Q: What does r2SCAN+rVV10 give for a surface Ru atom (bonded to H, O and 9 Ru, and to Si of the adsorbate; 1.0 Å below the adsorbate-free surface's top heavy atom) beside intact adsorbed SiH2(NEt2)2 on Ru(0001), with a quarter layer of O in hcp hollows (2×2) (coverage 0.57 per nm²) (remark: partly dissociated, with a bond stretched by over 18%; at best metastable, as a reacted form is lower; a bond of the surface opens)?
A: The Ru–H bond length is 1.65 Å, the Ru–O bond length is 2.07 Å, the d_min(Ru–Ru) is 2.66 Å, the longest Ru–Ru bond is 2.82 Å and the bond length between surface Ru and adsorbate Si is 2.42 Å.

Q: What does r2SCAN+rVV10 give for a Ru atom (bonded to H and 10 C) of intact adsorbed (benzene)(1,3-cyclohexadiene)ruthenium on amorphous SiO₂ after drying, with 1.4 free OH/nm² and exposed, strained Si centers (coverage 0.69 × 10¹⁴ cm⁻²) (remark: one small patch, and a learned potential made the glass; the surface is metastable, as it has a lower form)?
A: The Ru–H bond length is 1.87 Å, the shortest Ru-C bond distance is 2.11 Å, the largest bond length d(Ru–C) is 2.37 Å and the height relative to the topmost heavy atom of the surface before adsorption is 2.1 Å.